Task: estimate the r2SCAN meta-GGA result for W3Cr2 (space group P4/mmm, No. 123).
Answer: intensity reflection coefficient at 450 nm 58 %, intensity reflection coefficient at 550 nm 57 %, intensity reflection coefficient at 633 nm 56 % and intensity reflection coefficient at 650 nm 56 %

Task: estimate the r2SCAN meta-GGA result for CaY5Ag6 (space group Cmmm, No. 65).
Answer: intensity reflection coefficient at 450 nm 37 %, intensity reflection coefficient at 550 nm 34 %, intensity reflection coefficient at 633 nm 55 % and intensity reflection coefficient at 650 nm 59 %